DFT results

| Formula | Case | Functional | Remark | Result |
|---|---|---|---|---|
| an antiparallel bilayer of H-WTe2 on HfS2 in AbC BaB stacking | sites lettered from the bottom, anions in capitals, strained to a common lattice | optB86b-vdW | not checked against measurements; rough, as the gap is nearly or fully closed; sensitive to the choice of valence shells | energy relative to AbC AcA stacking 30.96 meV per unit cell; interlayer spacing between the facing atomic planes 3.322 Å |
| β-Si<sub>3</sub>N<sub>4</sub>(0001) with respective NH<sub>2</sub> and NH surface densities of 6.0 and 6.0 nm⁻² | reaction N-Al(NH2)(OiPr)* + NH3 → N-Al(NH2)2* + iPrOH (co-reactant's ligand exchange; following N-H* + AlMe2(OiPr) → N-AlMe(OiPr)* + CH4 and then N-AlMe(OiPr)* + NH3 → N-Al(NH2)(OiPr)* + CH4; the grafted Al is bonded to one N and two NH2 of the surface), 1.50 nm² cell | rev-vdW-DF2//r²SCAN+rVV10 | not checked against measurements; includes a rearrangement of the surface; other bonds change too | adsorption energy before reaction (negative if bound) -0.54 eV |